When the magnesium silver fluoride Mg2AgF5 in Cmcm is calculated with r²SCAN, the volume per atom is 12.4 Å³/atom. We ran PET-MAD-S 1.6 (machine-learned potential) on MoAsP in Pca21 (+2% biaxial strain in the (001) plane) and found that its volume per atom is 16.6 Å³/atom.